{"compound": "Ta3MoAs3P", "space_group": "Cm", "method": "r2SCAN", "E_f [eV/atom]": -0.63}
{"compound": "Cd3InAlO6", "space_group": "R3m", "system": "neutral Cd vacancy (site 3 of 3), 33-atom cell", "method": "PBE0-1/3", "calculated highest occupied to lowest unoccupied eigenvalue gap [eV]": 1.229, "total spin moment ms of the cell [μ_B]": 2, "highest spin moment of any atom [μ_B]": 0.629}